Simulation summary

According to DFT (PBEsol), InCu2BTe4 (I-4, #82) has an average volume per atom of 25 Å³ per atom.